PET-OMAD-S (machine-learned potential) predicts that LaZr7Si4 (space group Immm) (close pair) has an interaction energy of the pair (negative for attraction) of -0.391 eV.

DFT (PBEsol) predicts that the (010) surface of Sr2UCu2S5 (space group C2/m) (7.8 Å film) has a surface energy of 0.83 J/m2.

MACE-MPA-0 (machine-learned potential) gives the neutral point defect V_B in MgB (space group R-3m) (52-atom cell, B-rich) a formation energy of 1.66 eV.

DFT (PBEsol) predicts that YScAgCu (space group P4mm) has a lowest optical phonon at the zone centre (negative if imaginary) of 99.18 cm⁻¹.

r2SCAN+SOC gives the point defect Pb_Ti in Al2Ti (space group C2/m) (1 in 18) (remark: doubtful: it includes the strain energy of another functional's geometry) a substitution energy of 3.89 eV.

HSE06 hybrid DFT predicts that Hg substituting for Ag in AgAlTe2 (space group I-42d) (1 in 8) has a calculated gap between filled and empty levels of 0.000 eV.

rMS-RPBEl predicts that the neutral point defect V_Hf in a sheet of TaHf2Se6 (27-atom cell) (remark: doubtful) has a work function of 5.60 eV.

DFT (PBEsol) predicts that a Ga3Cu3Rh(0001) slab (space group P6_3/m) (4.1 Å film) has a density of states within about 0.2 eV of the Fermi level of 0.720 states/eV per atom.

r2SCAN meta-GGA predicts that a Zn4CdS4Se(100) slab (space group I-4m2) (7.8 Å film) has an ionization energy of 6.11 eV.

r2SCAN meta-GGA gives Pt substituting for Al in Nb2AlC MAX phase (space group P63/mmc) (1 in 8) (remark: doubtful) a substitution energy of 0.22 eV.

DFT-LDA predicts that the (110) surface of V2WRh (space group P4/mmm) (8.6 Å film) (remark: doubtful: it includes the strain energy of another functional's geometry) has a surface energy of 3.04 J/m2.

rev-vdW-DF2 gives a sheet of WSSe (space group Pnnm) (3 layers) an electron affinity of 4.08 eV.

r2SCAN meta-GGA gives a Ga4SiO8(001) slab (space group C2/m) (22.6 Å film) an ionization energy of 6.94 eV.

r2SCAN meta-GGA gives the point defect Bi_Te (site 1 of 5) in ZnCd2MgTe4 (space group C2) (1 in 16) a lattice constant a of 14.27 Å, a lattice constant b of 6.451 Å, a lattice constant c of 12.90 Å, a mean distance from the doped site to its 4 nearest neighbours of 2.811 Å and a change in volume per atom of 0.438 %.

rVV10 predicts that the point defect I_S (site 4 of 4) in MoTaV2S8 (space group P-6m2) (1 in 24) has a density of states within about 0.4 eV of the Fermi level of 0.386 states/eV per atom, a spin polarisation near the Fermi level of -29.13 %, a net spin moment of the cell of 5.447 μB and a largest spin moment on one atom of 0.825 μB.

GW (G0W0 from HSE06) predicts that Sc4AlInN6 (space group Cmmm) has a calculated band gap of 1.47 eV.